According to rev-vdW-DF2, In2Zr2Se3S3 [Pm] (remark: doubtful: it includes the strain energy of another functional's geometry) has a formation enthalpy of -0.97 eV per atom.
At the DFT-PBEsol level, tetragonal Al1 Cu2 Ga1 Y1 [I4mm] shows a formation enthalpy of -0.41 eV per atom.
At the DFT-r2SCAN level, Sr2MgBi2 [Cmc21] shows a formation enthalpy of -0.97 eV per atom.
According to DFT-r2SCAN, orthorhombic ordered Cs0.5Rb1.5IrSb2 [Amm2] has a formation enthalpy of -0.31 eV per atom.
According to DFT-PBEsol, infinite-layer YNiO2 [P4/mmm] has a formation enthalpy of -2.20 eV per atom.
According to r2SCAN+rVV10, orthorhombic Ag1 Al6 Pt1 Ru2 [Amm2] has a formation enthalpy of -0.62 eV per atom.
At the DFT-HSE06 level, tetragonal Al8 V1 [I4/mmm] (remark: doubtful) shows a formation enthalpy of -0.08 eV per atom.
At the DFT-r2SCAN level, rhombohedral As3 Ga7 N1 P3 [R3m] shows a formation enthalpy of -0.37 eV per atom.
According to DFT-r2SCAN, orthorhombic Al4 Cu2 Ni1 Rh1 [Immm] has a formation enthalpy of -0.59 eV per atom.
According to DFT-r2SCAN, AlCu5 [P2/m] has a formation enthalpy of -0.10 eV per atom.
At the DFT-HSE06 level, Y2CoCu [P4/mmm] (remark: not the ground state; doubtful) shows a formation enthalpy of -0.31 eV per atom.
According to GAM, rhombohedral Ir1 Ni6 [R-3m] (remark: doubtful: it includes the strain energy of another functional's geometry) has a formation enthalpy of 0.06 eV per atom.
At the DFT-r2SCAN level, tetragonal Al2 Cu1 Mn1 Pt2 Ti2 [P-4m2] shows a formation enthalpy of -0.74 eV per atom.
At the SCAN+rVV10 level, trigonal C1 Ge12 Sn3 [P3m1] shows a formation enthalpy of 0.27 eV per atom.
At the rVV10 level, orthorhombic Cu2 In1 Sn1 [Pmmn] (initial symmetry P21/m) (remark: doubtful: it includes the strain energy of another functional's geometry) shows a formation enthalpy of 0.04 eV per atom.
At the DFT-PBEsol level, monoclinic Ag1 Cu2 Pt1 [P2/m] shows a formation enthalpy of 0.00 eV per atom.